Calculated properties

| Formula | System | Method | Result |
|---|---|---|---|
| vacancy-compensated Sr-doped Pca2₁ ZrO₂, Sr on 3.12% of cation sites and vacancies on 1.56% of O sites | clamped to the polar phase's (001) plane at +1% biaxial strain, in its own lowest orientation, one quasi-random Zr31SrO63 cell | r2SCAN+rVV10 | mean Sr charge state from Bader partitioning, positive for electron loss 1.59 e; mean Zr charge state from Bader partitioning, positive for electron loss 2.69 e; mean O charge state from Bader partitioning, positive for electron loss -1.35 e |
| vacancy-compensated Sr-doped Pca2₁ HfO₂, Sr on 3.12% of cation sites and vacancies on 1.56% of O sites | (111) film at 0% biaxial strain, one quasi-random Hf31SrO63 cell | r2SCAN+rVV10 | mean Sr charge state from Bader partitioning, positive for electron loss 1.59 e; mean Hf charge state from Bader partitioning, positive for electron loss 2.73 e; mean O charge state from Bader partitioning, positive for electron loss -1.37 e |
| monoclinic Hf₀.₅Zr₀.₅O₂, space group P21/c, doped with strontium (3.12% of cation sites) and containing 1.56% compensating oxygen vacancies | clamped to the polar phase's (111) plane at +2% biaxial strain, in its own lowest orientation, one quasi-random Zr16Hf15SrO63 cell | r2SCAN+rVV10 | mean Sr charge state from Bader partitioning, positive for electron loss 1.59 e; mean Hf charge state from Bader partitioning, positive for electron loss 2.72 e; mean Zr charge state from Bader partitioning, positive for electron loss 2.67 e; mean O charge state from Bader partitioning, positive for electron loss -1.35 e |
| monoclinic (P21/c) HfO2 with Sr on 9.38% of the cation sites and compensating vacancies on 4.69% of the O sites | stress-free, one quasi-random Hf29Sr3O61 cell | r2SCAN+rVV10 | mean Sr charge state from Bader partitioning, positive for electron loss 1.59 e; mean Hf charge state from Bader partitioning, positive for electron loss 2.71 e; mean O charge state from Bader partitioning, positive for electron loss -1.37 e |